Computed values

Calculations on a polar o-phase (Pca21) HfO2 (001) film with 6 layers of metal ions and vacuum on both sides (polar axis ∥ c, 1×2 cell (52 Å²), per cell: 2 OH⁻ added on the (+) face, as many H⁺ on the (−) face, 2 mid-film Hf replaced by Lu, 1 O vacancy) with one-shot HSE06 on r2SCAN+rVV10 orbitals and geometries (remark: not checked against measurements) yield a solution energy (taking up bixbyite Lu2O3 and giving off monoclinic HfO2) of -0.172 eV per Lu.